crystal & space group & method & result \\
\hline
Mg5Ag4Zn2 & P-1, no. 2 & DFT (r2SCAN) & color coordinate L* 88; CIELAB a* (+ red, − green) -1; yellowness (b*) -5; colour coordinate C* (CIELAB) 5 \\
CsSb2Se4 & P-1 & r²SCAN+rVV10 & mean Cs Bader volume 36.3 Å^3; mean Sb Bader volume 25.0 Å^3; mean Se Bader volume 32.8 Å^3 \\
CuCoSiS4 & Imma, no. 74 & DFT (r2SCAN) & copper electric field gradient (Vzz) 0.63 ×10²¹ V/m²; quadrupole asymmetry parameter for copper 0.83; magnitude of CQ(Cu) 3.33 MHz; highest pure quadrupole resonance frequency of copper 1.85 MHz; cobalt electric field gradient (Vzz) 1.18 ×10²¹ V/m²; quadrupole asymmetry parameter for cobalt 0.65 \\
InGaRhS4 & Imma, no. 74 & DFT (r2SCAN) & formation energy from the elements -0.66 eV atom⁻¹ \\
Sc5Bi3N & P6_3/mcm, no. 193 & DFT (r2SCAN) & relative change in magnetic moment per unit volumetric strain, (dM/M)/(dV/V) -1.47; incompressibility K 70.1 GPa \\
La2IrGa2 & C2/m & DFT (r2SCAN) & n(La 5d) per atom summed over filled states 2.1; La 5d-band center vs. EF (occupied states) -2.08 eV; n(La 4f) per atom summed over filled states 0.2; La 4f-band center vs. EF (occupied states) -1.49 eV; n(Ir 5d) per atom summed over filled states 8.0; Ir 5d-band center vs. EF (occupied states) -2.61 eV \\
VNiRuGa & I-4m2, no. 119 & DFT (r2SCAN) & n(V 3d) per atom summed over filled states 3.8; V 3d-band center vs. EF (occupied states) -2.44 eV; n(Ni 3d) per atom summed over filled states 8.8; Ni 3d-band center vs. EF (occupied states) -2.35 eV; n(Ru 4d) per atom summed over filled states 7.4; Ru 4d-band center vs. EF (occupied states) -2.93 eV \\
KSb2(PO4)(SO4)2 & P-1 & DFT (r2SCAN) & elastic tensor component C44 18.7 GPa; elastic tensor component C55 19.0 GPa; elastic tensor component C66 17.6 GPa; elastic tensor component C14 1.9 GPa; elastic tensor component C15 -0.2 GPa; elastic tensor component C16 1.0 GPa \\